crystal & method & remark & result \\
\hline
surface reaction CH$_{3}$CH(C)NCHCNC(CH$_{2}$)CH$_{2}$* + O* ⟶ CH$_{3}$CH(C)NCHCNC(CH)CH$_{2}$* + OH* on the Ni(111) slab & harmonic transition-state theory on RPBE//rev-vdW-DF2 & - & log10 of the forward rate constant in s⁻¹ at 200 °C, per site at unit coverages -4.5; log10 of the forward rate constant in s⁻¹ at 300 °C, per site at unit coverages -1.4; log10 of the forward rate constant in s⁻¹ at 400 °C, per site at unit coverages 0.8; common logarithm of the rate constant of the back reaction in s⁻¹ per site, at 300 °C and unit coverages 3.9 \\
bond scission in SiBr$_{2}$Cl$_{2}$* yielding SiBr$_{2}$Cl* + Cl* on hexagonal MoSi$_{2}$(10-11) terminated by Si atoms & harmonic transition-state theory on rev-vdW-DF2 & this method missed its lab check on barriers & log10 k$_{f}$(200 °C) in s⁻¹ 4.5; log10 k$_{f}$(300 °C) in s⁻¹ 5.9; log10 k$_{f}$(400 °C) in s⁻¹ 6.9; log10 of the reaction probability per incident gas molecule at 300 °C -7.0 \\
the reaction RuO(CH2CHCHCH2)* → RuO* + CH2CHCHCH2* on Ru(10-11) & harmonic transition-state theory on optB88-vdW//rev-vdW-DF2 & the same calculation in rev-vdW-DF2 missed its lab check on barriers & log10 k$_{f}$(200 °C) in s⁻¹ 3.5; log10 k$_{f}$(300 °C) in s⁻¹ 5.1; log10 k$_{f}$(400 °C) in s⁻¹ 6.2; common logarithm of the rate constant of the back reaction in s⁻¹ per site, at 300 °C and unit coverages 5.1 \\
reaction Ti(N(CH3)2)2Cl* → Ti(N(CH3)2)2* + Cl* on Si-terminated C49-TiSi2(021) (axes a < c < b) & harmonic transition-state theory on r2SCAN+rVV10//rev-vdW-DF2 & the same calculation in rev-vdW-DF2 missed its lab check on barriers & log10 k$_{f}$(200 °C) in s⁻¹ 7.7; log10 k$_{f}$(300 °C) in s⁻¹ 8.8; log10 k$_{f}$(400 °C) in s⁻¹ 9.6; common logarithm of the rate constant of the back reaction in s⁻¹ per site, at 300 °C and unit coverages 7.5 \\
bond-breaking step that turns adsorbed CH$_{2}$NH into adsorbed CH$_{2}$N plus hydrogen adatom on Ni/Si-terminated NiSi(111) & harmonic transition-state theory on r2SCAN+rVV10//rev-vdW-DF2 & the same calculation in rev-vdW-DF2 missed its lab check on barriers & log10 k$_{f}$(200 °C) in s⁻¹ -1.9; log10 k$_{f}$(300 °C) in s⁻¹ 0.8; log10 k$_{f}$(400 °C) in s⁻¹ 2.7; common logarithm of the rate constant of the back reaction in s⁻¹ per site, at 300 °C and unit coverages -1.1; log10 of the reaction probability per incident gas molecule at 300 °C 0.0 \\
surface reaction Ir(CH$_{2}$CHCH$_{2}$)(CO)$_{3}$* + O* ⟶ Ir(CO)$_{3}$* + CH$_{2}$CH(CH$_{2}$)O* on the Ir(111) slab & harmonic transition-state theory on optB88-vdW//rev-vdW-DF2 & the same calculation in rev-vdW-DF2 missed its lab check on barriers; a bond is so stretched that an adsorbate may be little more than its pieces; a ligand is bound by another atom than usual; the saddle is only one stage's, and another may be higher; the barrier may be far too high, as the path may not begin at the reactant's lowest pose; DFT didn't follow the whole path & log10 of the forward rate constant in s⁻¹ at 200 °C, per site at unit coverages -13.8; log10 of the forward rate constant in s⁻¹ at 300 °C, per site at unit coverages -9.2; log10 of the forward rate constant in s⁻¹ at 400 °C, per site at unit coverages -5.9 \\
reaction CoCp(CO)* → Co(Cp)* + CO* on Al/Co-terminated CoAl(110) & harmonic transition-state theory on RPBE//rev-vdW-DF2 & - & log10 k$_{f}$(200 °C) in s⁻¹ 13.0; log10 k$_{f}$(300 °C) in s⁻¹ 13.1; log10 k$_{f}$(400 °C) in s⁻¹ 13.1 \\
dissociation of adsorbed IrCl into adsorbed Ir and adsorbed Cl on Al/Ir-terminated IrAl(110) & harmonic transition-state theory on optB88-vdW//rev-vdW-DF2 & the same calculation in rev-vdW-DF2 missed its lab check on barriers & log10 k$_{f}$(200 °C) in s⁻¹ 5.7; log10 k$_{f}$(300 °C) in s⁻¹ 6.9; log10 k$_{f}$(400 °C) in s⁻¹ 7.7; common logarithm of the rate constant of the back reaction in s⁻¹ per site, at 300 °C and unit coverages 11.6 \\